Computed values

At the LDA level, BaCaTi₂O₆ (space group Imm2, #44) shows a theoretical direct gap Eg,dir of 2.241 eV.